Calculated properties

Formula & System & Functional & Remark & Result \\
\hline
a-In–Ga–Zn–O with cation ratio In:Ga:Zn = 2:3:1 & O atom (bonded to 2 In, 1 Ga and 1 Zn; 3.02 Å from the defect) at interstitial H (charge -1; as a hydroxyl; nearest metals Ga at 2.5 Å, In at 2.7 Å, Ga at 2.9 Å, In at 2.9 Å and Ga at 3.1 Å) & r2SCAN & such values missed their lab check; a learned potential made the glass; metals trap two of the electrons, and in HSE06 such forms are almost never as stable as charge +1 & ¹⁷O quadrupole coupling constant (C_Q) -1.28 MHz; ηQ 0.56 \\
a-Ga-Zn-O (cation ratio Ga:Zn = 1:5) & O atom (bonded to 4 Zn; 3.42 Å from the defect) at an O vacancy holding two H (charge 0; as two H on metals; the missing O was bonded to 1 Ga and 3 Zn; nearest metals Zn at 1.6 Å, Ga at 2.0 Å, Zn at 2.2 Å, Zn at 2.3 Å and Ga at 3.3 Å) & r2SCAN & such values missed their lab check; a learned potential made the glass & ¹⁷O quadrupole coupling constant (C_Q) 1.70 MHz; ηQ 0.80 \\
amorphous Ga-Zn oxide (Ga:Zn = 2:1) & O atom (bonded to 3 Ga and 1 Zn; to 2 Ga and 1 Zn without the defect; 3.06 Å from the defect) at an O vacancy with one H 3.0 Å away (charge -1; as H on metal; the missing O was bonded to 2 Ga and 2 Zn; the metals nearest to the vacant site are Ga at 1.1 Å, Ga at 1.7 Å, Zn at 2.5 Å, Ga at 3.2 Å and Zn at 3.4 Å) & LAK on r²SCAN geometries & such values missed their lab check; a learned potential made the glass; metals trap two of the electrons; includes a lasting rearrangement of the glass & ¹⁷O quadrupole coupling constant (C_Q) -2.41 MHz \\
a-In-Ga-O (cation ratio In:Ga = 1:1) & O atom (bonded to 3 In and 1 Ga at 2.08 to 2.25 Å), sample 6, generated by quenching, no defect introduced & r²SCAN with semicore states & such values missed their lab check; a learned potential made the glass; the sign means little, as η is near 1 & ¹⁷O quadrupole coupling constant (C_Q) -1.57 MHz \\
a-In–Ga–Zn–O with cation ratio In:Ga:Zn = 3:1:2 & O atom (bonded to 2 In, 1 Ga and 1 Zn; to 1 In, 1 Ga and 1 Zn without the defect; 3.81 Å from the defect) at interstitial H (charge +1; as a hydroxyl; nearest metals Ga at 2.3 Å, In at 2.7 Å, In at 2.7 Å, In at 2.9 Å and In at 2.9 Å) & LAK on r²SCAN geometries & such values missed their lab check; a learned potential made the glass; includes a lasting rearrangement of the glass & ¹⁷O quadrupole coupling constant (C_Q) -2.86 MHz \\
In2O3 in the amorphous phase & O atom (neighbours In at 2.07 Å (which has 4 O), In at 2.11 Å (5 O), In at 2.14 Å (5 O); 2.1 Å from the defect) at an O vacancy (charge +2; the missing O was bonded to 4 In; nearest metals In at 2.2 Å, In at 2.6 Å, In at 2.7 Å, In at 2.8 Å and In at 3.6 Å) & HSE06 on r²SCAN geometries & such values missed their lab check; a learned potential made the glass; includes a lasting rearrangement of the glass & ¹⁷O quadrupole coupling constant (C_Q) 6.32 MHz; ηQ 0.09 \\
a-In–Ga–Zn–O with cation ratio In:Ga:Zn = 1:4:1 & O atom (bonded to 1 In, 1 Ga and 1 Zn; 3.52 Å from the defect) at interstitial H (charge +1; as a hydroxyl; nearest metals Ga at 2.4 Å, In at 2.7 Å, Ga at 3.0 Å, Zn at 3.1 Å and Ga at 3.4 Å) & LAK on r²SCAN geometries & such values missed their lab check; a learned potential made the glass & ¹⁷O quadrupole coupling constant (C_Q) 4.83 MHz \\
a-Ga-Zn-O (cation ratio Ga:Zn = 5:1) & O atom (bonded to 2 Ga and 1 Zn; 3.94 Å from the defect) at interstitial H (charge -1; as a hydroxyl; nearest metals Ga at 2.4 Å, Ga at 2.6 Å, Ga at 2.7 Å, Zn at 3.0 Å and Ga at 3.2 Å) & r2SCAN & such values missed their lab check; a learned potential made the glass; metals trap two of the electrons & ¹⁷O quadrupole coupling constant (C_Q) 4.42 MHz; ηQ 0.31 \\